DFT results

Within DFT (PBEsol), ZrGeSb (#129) is found to have an incompressibility of 110 GPa.